Simulation summary

LDA gives BiSrBa (P4/nmm) a mean density of states in a window of roughly ±0.4 eV centred on EF of 0.965 states/eV per atom.